r²SCAN+D3(BJ) predicts that C₇H₅NS₅ (space group P1̄) (-1% uniaxial strain along [100]) has a volume per atom of 13.6 Å³ per atom.

DFT (r2SCAN) predicts that HfZrS3 (space group C2/m) has a volume per atom of 20.1 Å³ per atom.

PET-MAD-S 1.6 (machine-learned potential) predicts that magnesium acetylide (MgC₂) (space group P4₂/mnm) (+1.5% biaxial strain in the (110) plane) has a volume per atom of 13.2 Å³ per atom.

GFN1-xTB (tight binding) gives Ge₄SiC₃ (space group Pmm2) (at 8 GPa) a volume per atom of 16.5 Å³ per atom.

DFT-PBEsol predicts that strontium aluminum tantalate (Sr₂AlTaO₆) (space group P4/mmm) (started as P4/mmm (form 2)) has a volume per atom of 12.0 Å³ per atom.

DFT-PBEsol predicts that Sn2Te2Se (space group Cmc21) (-1.5% uniaxial strain along [100]) has a volume per atom of 29.0 Å³ per atom.

MACE-MPA-0 (machine-learned potential) gives Mg₂Sc₆O (space group Fm3̄m) (-1.2% biaxial strain in the (001) plane) a volume per atom of 21.0 Å³ per atom.

DFT-PBEsol predicts that PdNi₄Cu₄In₃ (space group P3m1) (at 6 GPa) has a volume per atom of 12.9 Å³ per atom.